Formula, Case, Functional, Remark, log10 of the forward rate constant in s⁻¹ at 200 °C, log10 of the forward rate constant in s⁻¹ at 300 °C, log10 of the forward rate constant in s⁻¹ at 400 °C, "log10 of the reverse rate constant in s⁻¹ at 300 °C, per site at unit coverages"
*CH2C(CH)CH2O → *CH2C(C)CH2O + *H over Ru(10-15), -, harmonic transition-state theory on RPBE//rev-vdW-DF2, -, 13.0, 13.1, 13.1, 4.6
dissociation of cyclo[CH(O)CH2CH2CHCHCH]* into chd* and O* on the Mo(110) surface, "chd: 1,3-cyclohexadiene", harmonic transition-state theory on r2SCAN+rVV10//rev-vdW-DF2, the same calculation in rev-vdW-DF2 missed its lab check on barriers, 9.6, 10.3, 10.8, -3.1